Computed values

r²SCAN+rVV10 gives orthorhombic MgNiFeSnSe4 [Pmma] an E_form of -0.59 eV per atom.
r²SCAN+rVV10 predicts that the (111) cubic Rb3NbTe4 surface [I-43m] has a surface energy per unit area of 0.34 J m-2.
r²SCAN+rVV10 gives monoclinic ZnSnS [P21] an E_form of -0.58 eV per atom.
DFT (r2SCAN) predicts that monoclinic LaSc2Ge3 [P21/c] has a density of 5.63 g/cm^3, a decomposition energy ΔEd (compound minus competing phases) of 78 meV atom⁻¹, a cohesive energy of the solid of 4.78 eV per atom and a total density of states (TDOS) at EF of 0.53 per eV per atom.
r²SCAN+rVV10 predicts that the (001) monoclinic Ni3Te4 surface [C2/m] (without spin polarization) has a surface energy per unit area of 0.34 J m-2.
DFT (r2SCAN) gives MnAl2Sn [Cmcm] a magnetic moment per atom of 0.00 Bohr magnetons per atom.
DFT (r2SCAN) gives the (107) surface of V3Rh2 [I4/mmm] a surface energy per unit area of 2.49 J m-2.
DFT (r2SCAN) gives the (021) orthorhombic Ni3CoO4 surface [Cmmm] a surface energy per unit area of 1.08 J m-2.
DFT (r2SCAN) predicts that Sr2Y2Se5 [C2/m] has a density of 4.47 g/cm^3, a decomposition energy ΔEd (compound minus competing phases) of 16 meV atom⁻¹ and a cohesive energy of the solid of 5.00 eV per atom.
r²SCAN+rVV10 gives orthorhombic PbTiO4 [Pca21] a density of 7.57 g/cm^3, a decomposition energy ΔEd (compound minus competing phases) of 9 meV atom⁻¹ and a cohesive energy of the solid of 5.43 eV per atom.
DFT (r2SCAN) gives monoclinic CuZr2MoN4 [C2] an atomic volume of 12.3 Å3/atom.
r²SCAN+rVV10 gives monoclinic Y3CuAs2O2 [P21/m] a magnetic moment per atom of 0.00 Bohr magnetons per atom.
a photovoltaic cell's simulation (drift-diffusion, with HSE06's gap and AMSET on r²SCAN's bands) gives Cu2CdGeSe2S2 [C2] a power conversion efficiency under lamp illumination of 11.1 %, a J–V curve fill factor under lamp irradiation of 65 %, a short-circuit current density Jsc normalized to lamp irradiance of 455 mA/W and an open-circuit photovoltage under lamp light of 0.38 V.
revTPSS predicts that orthorhombic Fe2IrBe [Imma] has a density of 11.57 g/cm^3 and a total density of states (TDOS) at EF of 0.82 per eV per atom.
DFT (r2SCAN) predicts that orthorhombic Cr2Ge [Pnma] has a magnetic moment per atom of 0.01 Bohr magnetons per atom.
r²SCAN+rVV10 gives tetragonal ZnSi2Bi2 [I41/amd] a density of 6.48 g/cm^3, a decomposition energy ΔEd (compound minus competing phases) of 253 meV atom⁻¹, a cohesive energy of the solid of 3.03 eV per atom and a total density of states (TDOS) at EF of 0.15 per eV per atom.
DFT (r2SCAN) predicts that the (001) surface of MgB2C6 [P21/c] has a work function φ of 3.08 eV.
DFT (r2SCAN) gives hexagonal NiPdSi [P-62m] a computed energy gap of 0.00 eV.
DFT (r2SCAN) gives cubic ordered Mg0.5Zn0.5Mn [F-43m] an atomic volume of 15.4 Å3/atom.
hybrid DFT (HSE06) predicts that rhombohedral CoRhS3 [R-3] has a computed energy gap of 0.98 eV.
the relaxation of a second structure type (r²SCAN) predicts that zinc-blende AgI has an Eg(rock salt) − Eg(starting phase) at the DFT level of -0.63 eV and a ΔV/V0 (original phase → B1) of -19.1 %.
r²SCAN+rVV10 predicts that monoclinic Y2Mn2Te5 [C2/m] has a max. atomic moment of 4.44 μ_B, a μ0M of 0.00 T and an E(lowest non-FM order) − E(FM) of -31 meV per magnetic atom.
DFT (r2SCAN) predicts that the (110) cubic Mn2CuGa surface [Fm-3m] has a surface energy per unit area of 1.43 J m-2.
DFT (r2SCAN) gives tetragonal RbOsO4 [I41/a] a max. atomic moment of 0.30 μ_B, a μ0M of 0.00 T and an E(lowest non-FM order) − E(FM) of -8 meV per magnetic atom.